Simulation summary

Compound; Symmetry; System; Functional; Remark; Result
Sc2NiCu; Fm-3m, #225; (110)-oriented surface, NSP calculation; r2SCAN+rVV10; -; E_vac − EF 3.62 eV
RbGaO2; Pbca, #61; temperature: 300; r2SCAN+rVV10; -; "r2SCAN-BTE orientationally averaged lattice thermal conductivity at 300 K in the isotopically pure limit 1.30 W/m·K; four-phonon contribution to the total scattering rate of heat-carrying phonons at 300 K (BTE, r2SCAN) 27.5 %; Λ50 at 300 K (phonon BTE, r2SCAN) 9.0 nm"
YFe3RhAs12; P21/m; -; DFT-r2SCAN; -; "crystal density 7.23 g/cm³; formation energy with respect to competing phases 25 meV atom⁻¹; E_coh 3.79 eV per atom"
Hf2NH; P-3m1, #164; -; DFT-PBEsol; -; bulk modulus 213 GPa
RbLi2I2Br; Pmn21, #31; -; DFT-HSE06; -; computed minimum direct band gap 5.10 eV
Cs2RbBiTe3; Pnma, #62; (010)-oriented surface; r2SCAN+rVV10; perhaps lowered by a distortion; surface formation energy 0.18 J/m2
PdO2; Pnnm; wavelength: 248; DFT-HSE06; -; "HSE06 refractive index at 248 nm 3.01; optical birefringence at a wavelength of 248 nm based on the HSE06 electronic structure 1.091"
ClO3F; R3m, #160; (21-31)-oriented surface; r2SCAN+rVV10; -; surface formation energy 0.08 J/m2
wurtsalt ZnZrN2; P3m1, #156; -; DFT-HSE06; -; smallest HSE06 direct gap between the first and second conduction bands near the band edge (up to 5 eV) 1.65 eV
BaCdZnAs2; P4/nmm, #129; -; HSE06+D3; -; E_form -0.77 eV per atom
Ba2Sr3P3H; Cm, #8; -; r2SCAN+rVV10; -; net magnetization 0.00 Bohr magnetons per atom
nickel orthosilicate spinel; -; temperature: 300; Boltzmann equation in PET-OMat, on a structure that the potential relaxed and DFT didn't; without scattering by spins; "direction-averaged lattice thermal conductivity at 300 K from the phonon BTE with a machine-learning interatomic potential 24.73 W/m·K; κL along the highest-κL direction (BTE, MLIP, 300 K) 24.73 W/m·K; smallest eigenvalue of κ_lat (ML potential, phonon BTE, T = 300 K) 24.73 W/m·K; highest-to-lowest directional ratio of lattice thermal conductivity κl at 300 K obtained by solving the BTE with a machine learning potential (MLP) 1.00; directionally averaged lattice thermal conductivity κL of the isotopically pure crystal at 300 K from the phonon BTE with an ML potential 25.33 W/m·K; κ_lat (a axis, 300 K, MLIP-BTE) 24.73 W/m·K"
(NO)(BF4); Pnma; -; r2SCAN+rVV10; -; bulk modulus 23 GPa
HfTiTa2Al3; P-6m2, #187; -; DFT-r2SCAN; -; "crystal density 9.25 g/cm³; formation energy with respect to competing phases 36 meV atom⁻¹; E_coh 5.76 eV per atom; electronic DOS g(EF) 0.54 per eV per atom"
YbGa2N2; P63/mmc, #194; (10-10)-oriented surface; DFT-r2SCAN; -; surface formation energy 0.96 J/m2
PrOs4B4; P42/n; (100) surface; DFT-r2SCAN; -; surface formation energy 2.46 J/m2
TlLa2VMo2O12; C2/c; -; DFT-r2SCAN; -; E_form -2.70 eV per atom
yttrium oxyfluoride; C2/c, #15; -; r2SCAN, harmonic; -; "r2SCAN frequency of the lowest optical mode at Γ (negative values denote imaginary frequencies) 67 1/cm; max. phonon frequency at q = 0 (r2SCAN, without NAC) 637 1/cm; r2SCAN frequency of the softest cell-doubling mode (imaginary shown as negative) 52 1/cm; wavenumber of the largest imaginary mode at the r²SCAN level (written as negative, 0 if absent) 0 1/cm; highest phonon frequency calculated with r2SCAN 647 1/cm; average phonon frequency (r2SCAN) 298 1/cm"
Na2SrCu3Sb3; P63/mcm; -; r2SCAN+rVV10; -; E_form -0.39 eV per atom
HfTa5C5; C2/m, #12; -; isotropic Eliashberg theory in r2SCAN; -; superconducting transition temperature from isotropic Eliashberg theory 1.0 K
CrRuB8; Fdd2, #43; -; time-dependent r2SCAN; -; energy loss at the strongest EEL peak by time-dependent density functional theory 26.4 eV
LiTiZn2; Fm-3m, #225; (110)-oriented surface; DFT-PBEsol; -; E_vac − EF 4.04 eV
Ti3NbN4; P3m1, #156; -; DFT-r2SCAN; -; E_form -1.78 eV per atom
Ti2WO7; C2/m, #12; -; r2SCAN+U; -; mean atomic volume 12.7 Å3/atom